Calculated properties

When CdS [P63mc] is calculated with PBE0@PBE, the calculated smallest direct gap is 2.769 eV. When CdS (zincblende, F-43m) is measured, the band gap is 2.4 eV (300 K, direct).
When GeSi$_{2}$ [I-4m2] (-1% biaxial strain parallel to (001)) is calculated with Tersoff (force field) (remark: without LO-TO splitting), the highest zone-center phonon is 522 cm⁻¹.
We ran PBEsol on LiAgTa2O6 [R3] (-1% biaxial strain in the (0001) plane) (remark: doubtful) and found that its hole mass (harmonic mean over directions) is 1.767 m_e.
We ran LAK on Hf3ZrO8 [C222] (remark: doubtful) and found that its hole mass (harmonic mean over directions) is 2.032 m_e.